Compound & Space group & System & Theory & Result \\
\hline
Mn2PtNi9 & P4/mmm & - & RPBE & near-Fermi-level density of states (DOS, window half-width ≈ 0.4 eV) 1.174 states/eV per atom; spin polarisation near the Fermi level -24.19 %; highest spin moment of any atom 3.144 μB \\
NbSn2 & Fddd & -0.5% [010] uniaxial strain & WC & near-Fermi-level density of states (DOS, window half-width ≈ 0.4 eV) 0.513 states/eV per atom \\
NbWMo2Se8 & P3m1 & -3% biaxial strain in the (0001) plane & PBE+D3(BJ) & near-Fermi-level density of states (DOS, window half-width ≈ 0.4 eV) 0.254 states/eV per atom; energy relative to the unstrained structure 26.45 meV atom⁻¹; avg. in-plane stress (+ = tension) -7.168 GPa \\
ordered W0.5Mo1.5N & C2/m & (010) biaxial strain, ε = +1% & r2SCAN & near-Fermi-level density of states (DOS, window half-width ≈ 0.4 eV) 0.546 states/eV per atom; energy relative to the unstrained structure 3.838 meV atom⁻¹; avg. in-plane stress (+ = tension) 5.404 GPa \\
SrRuO3 & Pnma & (100) biaxial strain, ε = +1.2% & PBE & near-Fermi-level density of states (DOS, window half-width ≈ 0.4 eV) 0.850 states/eV per atom \\
spinel CuCo2S4 & - & - & PBE & near-Fermi-level density of states (DOS, window half-width ≈ 0.4 eV) 0.457 states/eV per atom \\
BaLa2Cu2O6 & I4/mmm & - & PBE & near-Fermi-level density of states (DOS, window half-width ≈ 0.4 eV) 0.215 states/eV per atom \\
NiCu2O4 & I4_1/a & - & LDA & near-Fermi-level density of states (DOS, window half-width ≈ 0.4 eV) 0.464 states/eV per atom \\
CsTe2O6 & Fd-3m & using the CsSe2O6 cell parameters & LDA & near-Fermi-level density of states (DOS, window half-width ≈ 0.4 eV) 0.094 states/eV per atom \\
Mo3ReS4Se4 & Pm & under biaxial strain of +2.4% in the (001) plane, other dimensions fixed & PBE & near-Fermi-level density of states (DOS, window half-width ≈ 0.4 eV) 0.287 states/eV per atom \\
rhombohedral Bi & R-3m & - & r2SCAN & near-Fermi-level density of states (DOS, window half-width ≈ 0.4 eV) 0.141 states/eV per atom \\
Pt5Te4 & P2_1/c & using the Pt5Se4 cell parameters & r2SCAN & near-Fermi-level density of states (DOS, window half-width ≈ 0.4 eV) 0.289 states/eV per atom \\
RbFe2S3 & Cmcm & +1.6% [100] uniaxial strain & PBE & near-Fermi-level density of states (DOS, window half-width ≈ 0.4 eV) 0.627 states/eV per atom; spin polarisation near the Fermi level -10.72 %; highest spin moment of any atom 0.376 μB; energy relative to the unstrained structure 0.288 meV atom⁻¹; σ (uniaxial, tension positive) 0.326 GPa \\
HfVN2 & P4/mmm & FM ordering & PBE & near-Fermi-level density of states (DOS, window half-width ≈ 0.4 eV) 0.658 states/eV per atom; spin polarisation near the Fermi level 38.42 % \\
TaNb4CrN6 & P3m1 & +0.8% [11-20] uniaxial strain & r2SCAN & near-Fermi-level density of states (DOS, window half-width ≈ 0.4 eV) 0.289 states/eV per atom; energy relative to the unstrained structure 1.067 meV atom⁻¹; σ (uniaxial, tension positive) 4.219 GPa \\
CoNi3Si8 & Pmmm & - & r2SCAN & near-Fermi-level density of states (DOS, window half-width ≈ 0.4 eV) 0.157 states/eV per atom \\